First-principles data

α-cristobalite SiO$_{2}$(101) surface with 4.9 single silanols/nm², etch step (*NH)(*O)2SiF + HCl(g) → (*NH)(*O)SiClF + *OH (HCl breaking the Si-O back bond; NH in place of one of the site's O neighbours), 1.63 nm² surface cell
functional: r2SCAN+rVV10
remark: this method missed its lab check on barriers
ΔE‡ relative to the adsorbed reactants: 1.50 eV
TS energy relative to isolated reactants: 1.14 eV
E$_{a}$ (reverse): 0.38 eV